1. Ce5ON4 in Immm: DFT-r2SCAN plasma frequency 3.13 eV, rms Fermi velocity 3.18 ×10⁵ m/s, resistivity times mean free path 20.9 ×10⁻¹⁶ Ω m², lowest plasma frequency 2.91 eV, highest plasma frequency 3.26 eV, resistivity times mean free path along best axis 19.8 ×10⁻¹⁶ Ω m²